Task: estimate the optB88-vdW result for RuCo₂Nb₃Si₃ (Amm2) (remark: doubtful: it includes the strain energy of another functional's geometry).
Answer: ΔE_mix vs. P6̄2m NbRuSi and P6̄2m NbCoSi 5.211 meV atom⁻¹